compound	space group	case	theory	remark	result
Al3PBiSb	P3m1	-	PET-OMAD-S (machine-learned potential)	-	G_H 25.60 GPa; isotropic Young's modulus in the Voigt–Reuss–Hill (VRH) scheme 66.46 GPa; elastic constant C11 89.74 GPa; elastic constant C12 37.84 GPa; elastic constant C13 32.96 GPa; elastic constant C33 106.7 GPa
BaMgAl3	I-4m2	uniaxial strain ∥ [100]: +1%	DFT (PBEsol)	-	cell volume per atom 25 Å3/atom
CsLiCu2Br4	I222	-	MACE-MPA-0+D3(BJ) (machine-learned potential)	-	lowest optical phonon frequency at Γ (imaginary shown as negative) 17.51 cm^-1
CaZrSn2O7	C2	-	r2SCAN meta-GGA	doubtful	harmonic mean of the directional hole effective masses 4.987 m_0
Ga3NP2	Pmm2	-	r2SCAN meta-GGA	-	lowest optical phonon frequency at Γ (imaginary shown as negative) 81.84 cm^-1
TiNbSiC	P-3m1	-	HSE06 hybrid DFT	-	density of electronic states g(E) within roughly 0.2 eV on either side of the Fermi level 0.297 states/eV per atom
ordered MgTe0.25Se0.75	Pm-3m	(111) biaxial strain, ε = -2%	HSE06 hybrid DFT	-	cell volume per atom 21 Å3/atom
NbTi3Si2Ge2	Pmmm	-	MACE-MPA-0 (machine-learned potential)	-	bulk modulus 135 GPa
RuPd	R-3m	-	DFT (PBEsol)	-	density of electronic states g(E) within roughly 0.2 eV on either side of the Fermi level 1.375 states/eV per atom; Fermi velocity averaged over the Fermi surface 3.972 10⁵ m/s; isotropically averaged Drude plasma energy 7.560 eV; ħω_p,ab 7.491 eV; Drude plasma energy ħω_p along the c axis 7.696 eV; direction-averaged ρλ 4.699 10⁻¹⁶ Ω m²
Pb2CdSnSe4	P2/m	-	HSE06 hybrid DFT	-	cell volume per atom 27 Å3/atom
YScAu4	C2/m	-	HSE06 hybrid DFT	-	formation energy -0.9 eV/atom
Li2ScTlS2Se2	P1	-	HSE06 hybrid DFT	-	average bond length from Sc to its 4 closest atoms 2.510 Å
Fe2CoNi	F222	-	HSE06 hybrid DFT	-	cell volume per atom 12 Å3/atom
CsK3Au2As2	Pm	-	r2SCAN meta-GGA	without LO-TO splitting	ω_max(Γ) 208 cm^-1
Ca2CoPt3	R-3m	-	SCAN+rVV10	not the ground state	density of electronic states g(E) within roughly 0.2 eV on either side of the Fermi level 0.522 states/eV per atom; DOS spin polarization near E_F 19.03 %; largest local magnetic moment (spin contribution) 1.792 μB
NaLaSn2O6	R3	-	r2SCAN meta-GGA	doubtful	orientationally averaged electronic relative permittivity ε_r,∞ 4.123; direction-averaged n(0) 2.030; birefringence (n_e − n_o) -0.038